{"formula": "gas-phase dissociative electron attachment e⁻ + ZnMe(nBu) → ZnMe⁻ + nBu", "xc": "B2GP-PLYP-D3(BJ)//ωB97X-D3(BJ)", "remark": "not checked against measurements", "E_th (thermochemical, 0 K) [eV]": 2.11}
{"formula": "gas-phase dissociative electron attachment e⁻ + TeCl(NHMe) → Te(NHMe)⁻ + Cl", "xc": "r2SCAN-D4//ωB97X-D3(BJ)", "remark": "not checked against measurements", "E_th (thermochemical, 0 K) [eV]": 1.28}
{"formula": "gas-phase dissociative ionization e⁻ + TMCTS → C3H13O4Si4⁺ (SMILES C[SiH]1O[SiH]O[SiH](C)O[SiH](C)O1) (rearranged) + CH3 + 2 e⁻", "case": "parent molecule: 2,4,6,8-tetramethylcyclotetrasiloxane", "xc": "B2GP-PLYP-D3(BJ)//ωB97X-D3(BJ)", "remark": "not checked against measurements", "E_th (thermochemical, 0 K) [eV]": 9.49}
{"formula": "the gas-phase dissociative ionization e⁻ + SbO(OH) → SbO + OH⁺ + 2 e⁻", "xc": "r2SCAN-D4//ωB97X-D3(BJ)", "remark": "not checked against measurements", "E_th (thermochemical, 0 K) [eV]": 16.63}
{"formula": "fragmentation of gaseous SnH(SiH3) into SnH and SiH3⁻ upon electron capture", "xc": "r2SCAN-D4//ωB97X-D3(BJ)", "remark": "not checked against measurements", "E_th (thermochemical, 0 K) [eV]": 0.77}
{"formula": "the gas-phase dissociative electron attachment e⁻ + Si2H5(NiPr2) → SiH3SiH2NCH(CH3)2⁻ + iPr", "case": "parent molecule: (diisopropylamino)disilane", "xc": "r2SCAN-D4//ωB97X-D3(BJ)", "remark": "not checked against measurements", "E_th (thermochemical, 0 K) [eV]": 1.02}
{"formula": "dissociative electron attachment to gas-phase GeH2(CO) producing GeH2⁻ and CO", "xc": "CCSD(T)//ωB97X-D3(BJ)", "remark": "not checked against measurements", "E_th (thermochemical, 0 K) [eV]": -0.44}
{"formula": "electron-induced loss of a singly charged iodine cation from gas-phase SiF2ClI leaving neutral SiF2Cl and 2 free electrons", "xc": "ωB97M-V//ωB97X-D3(BJ)", "remark": "not checked against measurements", "E_th (thermochemical, 0 K) [eV]": 13.61}
{"formula": "electron-induced loss of a singly charged oxygen cation from gas-phase GeOF2 leaving neutral GeF2 and 2 free electrons", "xc": "B2GP-PLYP-D3(BJ)//ωB97X-D3(BJ)", "remark": "not checked against measurements", "E_th (thermochemical, 0 K) [eV]": 16.59}
{"formula": "H⁻ production by DEA to gas-phase GeH(CF3) with Ge(CF3) as the neutral fragment", "xc": "r2SCAN-D4//ωB97X-D3(BJ)", "remark": "not checked against measurements", "E_th (thermochemical, 0 K) [eV]": 2.18}
{"formula": "the gas-phase dissociative electron attachment e⁻ + Hf(O)H2 → HfH2⁻ + O", "xc": "CCSD(T)//ωB97X-D3(BJ)", "remark": "not checked against measurements", "E_th (thermochemical, 0 K) [eV]": 7.24}
{"formula": "dissociative ionization of gaseous CoI by electron impact to form Co⁺ + I + 2 e⁻", "xc": "B2GP-PLYP-D3(BJ)//ωB97X-D3(BJ)", "remark": "not checked against measurements; includes a large, rough spin-orbit shift", "E_th (thermochemical, 0 K) [eV]": 10.25}